the gas-phase silylation Ni(acac)2 + SiH2Cl2 → Ni(SiHCl2)(acac) + Hacac, Hacac: acetylacetone (enol), acac: acetylacetonate by transition-state theory with Eckart tunneling on ωB97M-V//ωB97X-D3(BJ) (remark: not checked against measurements; a ground state's spin is unsure; needs a change of spin, so may be far slower) -> log10 of the per-collision reaction probability at 100 °C for the triplet pathway in the high-pressure limit -23.5, log10 of the per-collision reaction probability at 200 °C for the triplet pathway in the high-pressure limit -19.8, log10 of the per-collision reaction probability at 300 °C for the triplet pathway in the high-pressure limit -17.4, log10 of the per-collision reaction probability at 400 °C for the triplet pathway in the high-pressure limit -15.7
the gas-phase ligand exchange ZrH2Cl2 + SiH4 → ZrH3Cl + SiH3Cl by transition-state theory with Eckart tunneling on ωB97M-V//ωB97X-D3(BJ) (remark: not checked against measurements) -> log10 of the fraction of collisions leading to reaction at 100 °C (high-pressure limit) -19.0, log10 of the fraction of collisions leading to reaction at 200 °C (high-pressure limit) -15.9, log10 of the fraction of collisions leading to reaction at 300 °C (high-pressure limit) -13.9, log10 of the fraction of collisions leading to reaction at 400 °C (high-pressure limit) -12.5